Task: estimate the DD-RSH-CAM result for the O self-interstitial (O_i) in orthorhombic magnesium selenite (MgSeO3) (Pnma).
Answer: (0/−1) charge transition level above the VBM 3.57 eV, (0/−1) charge transition level below the CBM 3.53 eV, (−1/−2) charge transition level above the VBM 4.39 eV and (−1/−2) charge transition level below the CBM 2.71 eV

Q: What does DD-RSH-CAM give for Ag on the Cd site (Ag_Cd) in tetragonal AgCd2GaSe4 (I-42m) (remark: further charges may be stable)?
A: The (0/−1) charge transition level above the VBM is 0.48 eV and the (0/−1) charge transition level below the CBM is 1.45 eV.

Task: estimate the HSE06 result for N on S's site in β-GaS (P63/mmc).
Answer: (0/−1) charge transition level above the VBM 0.62 eV and (0/−1) charge transition level below the CBM 1.71 eV

Task: estimate the HSE06 result for Sb vacancy in Ti2Pd2AlSb (I-42d).
Answer: (+1/0) charge transition level above the VBM 0.52 eV, (+1/0) charge transition level below the CBM 0.34 eV, (0/−1) charge transition level above the VBM 0.56 eV, (0/−1) charge transition level below the CBM 0.31 eV, (−1/−2) charge transition level above the VBM 0.69 eV and (−1/−2) charge transition level below the CBM 0.17 eV

Task: estimate the r²SCAN with HSE06 band edges result for an Al atom occupying a Si lattice site (Al_Si) in α-silicon nitride (6c (0.09, 0.83, 0.29)) (remark: further charges may be stable).
Answer: (0/−1) charge transition level above the VBM 1.12 eV and (0/−1) charge transition level below the CBM 5.02 eV

Q: What does r²SCAN with HSE06 band edges give for F on the O site (F_O) in orthorhombic Ba2Y(CO3)2F3 (Pbcn) (Wyckoff position 8d at (0.09, 0.48, 0.89)) (remark: further charges may be stable)?
A: The (+1/−1) charge transition level above the VBM is 3.93 eV and the (+1/−1) charge transition level below the CBM is 3.44 eV.

Q: What does r²SCAN with HSE06 band edges give for a Li atom occupying a Mg lattice site (Li_Mg) in orthorhombic magnesium tantalate (MgTa2O6) (Pbcn) (remark: further charges may be stable)?
A: The (0/−1) charge transition level above the VBM is 0.89 eV and the (0/−1) charge transition level below the CBM is 4.87 eV.

Q: What does r²SCAN with HSE06 band edges give for the Cd vacancy (V_Cd) in orthorhombic NaCdAs (Pnma)?
A: The (0/−1) charge transition level above the VBM is 0.02 eV, the (0/−1) charge transition level below the CBM is 0.22 eV, the (−1/−2) charge transition level above the VBM is 0.08 eV and the (−1/−2) charge transition level below the CBM is 0.16 eV.

Task: estimate the HSE06 result for the vanadium self-interstitial in alpha-vanadium pentoxide (remark: further charges may be stable).
Answer: (+5/+4) charge transition level above the VBM 0.23 eV, (+5/+4) charge transition level below the CBM 3.03 eV, (+4/+3) charge transition level above the VBM 0.94 eV, (+4/+3) charge transition level below the CBM 2.32 eV, (+3/+2) charge transition level above the VBM 2.26 eV and (+3/+2) charge transition level below the CBM 1.01 eV

Q: What does r²SCAN with HSE06 band edges give for the Sr vacancy (V_Sr) in trigonal SrMg2N2 (P-3m1) (remark: further charges may be stable)?
A: The (−1/−2) charge transition level above the VBM is 0.60 eV and the (−1/−2) charge transition level below the CBM is 2.31 eV.

Task: estimate the r²SCAN with HSE06 band edges result for F on Se's site in Cu2HgSiSe3S (Cm) (site 2a at 0.64 0 0.21).
Answer: (+1/−1) charge transition level above the VBM 0.89 eV and (+1/−1) charge transition level below the CBM 0.19 eV

Task: estimate the HSE06 result for a Ti atom occupying a Ta lattice site (Ti_Ta) in monoclinic SrLaMgTaO6 (Pc).
Answer: (+1/−1) charge transition level above the VBM 1.12 eV, (+1/−1) charge transition level below the CBM 4.68 eV, (−1/−2) charge transition level above the VBM 4.92 eV and (−1/−2) charge transition level below the CBM 0.88 eV

Q: What does r²SCAN with HSE06 band edges give for an As atom occupying a Si lattice site (As_Si) in y-yttrium disilicate (2e Wyckoff site, (x, y, z) = (0.71, 0.25, 0.13))?
A: The (+1/−1) charge transition level above the VBM is 3.45 eV and the (+1/−1) charge transition level below the CBM is 3.62 eV.

Q: What does r²SCAN with HSE06 band edges give for F on O's site in geikielite (MgTiO3) (R-3) (remark: further charges may be stable)?
A: The (+1/0) charge transition level above the VBM is 4.02 eV and the (+1/0) charge transition level below the CBM is 1.29 eV.

Q: What does r²SCAN with HSE06 band edges give for S on P's site in pyrite-type PtP2 (Pa-3) (remark: further charges may be stable)?
A: The (+1/0) charge transition level above the VBM is 1.51 eV and the (+1/0) charge transition level below the CBM is 0.17 eV.

Task: estimate the r²SCAN with HSE06 band edges result for an I atom occupying a Se lattice site (I_Se) in orthorhombic PtSnSe (Pca21) (remark: further charges may be stable).
Answer: (+1/0) charge transition level above the VBM 0.64 eV and (+1/0) charge transition level below the CBM 0.00 eV

Task: estimate the r²SCAN with HSE06 band edges result for an O atom occupying a P lattice site (O_P) in monoclinic CdSiAsP (Cc).
Answer: (+1/−1) charge transition level above the VBM 1.20 eV and (+1/−1) charge transition level below the CBM 0.61 eV

Task: estimate the DD-RSH-CAM result for the O vacancy (V_O) in tetragonal BaSr4Au2O8 (I4/mmm) (remark: further charges may be stable).
Answer: (+2/+1) charge transition level above the VBM 0.82 eV, (+2/+1) charge transition level below the CBM 3.58 eV, (+1/0) charge transition level above the VBM 2.36 eV and (+1/0) charge transition level below the CBM 2.04 eV

Task: estimate the HSE06 result for Ba on Mg's site in Ba2MgMoO6 (Fm-3m).
Answer: (+2/0) charge transition level above the VBM 1.46 eV and (+2/0) charge transition level below the CBM 2.00 eV

Q: What does DD-RSH-CAM give for a Mg atom occupying an In lattice site (Mg_In) in triclinic In4Sn3O12 (P1) (site 1a: 0.53 0.29 0.18)?
A: The (0/−1) charge transition level above the VBM is 2.04 eV and the (0/−1) charge transition level below the CBM is 1.72 eV.

Q: What does HSE06 give for Ni on Zn's site in ZnGa2GeN4 (I-42m)?
A: The (+1/0) charge transition level above the VBM is 0.60 eV and the (+1/0) charge transition level below the CBM is 2.39 eV.

Task: estimate the r²SCAN with HSE06 band edges result for the S self-interstitial (S_i) in orthorhombic Mg2GeS4 (Pnma).
Answer: (+2/+1) charge transition level above the VBM 0.76 eV, (+2/+1) charge transition level below the CBM 2.74 eV, (+1/0) charge transition level above the VBM 0.80 eV, (+1/0) charge transition level below the CBM 2.70 eV, (0/−2) charge transition level above the VBM 3.13 eV and (0/−2) charge transition level below the CBM 0.37 eV

Task: estimate the DD-RSH-CAM result for Li on Sr's site in Sr4Nb2O9 (P63/m) (site 4f at 1/3 2/3 0.14).
Answer: (+1/−1) charge transition level above the VBM 2.44 eV and (+1/−1) charge transition level below the CBM 4.69 eV

Task: estimate the r²SCAN result for the F–F complex (F_N–F_N) in wurtzite gallium nitride (P63mc).
Answer: (+4/+2) charge transition level above the VBM 0.73 eV and (+2/0) charge transition level above the VBM 1.97 eV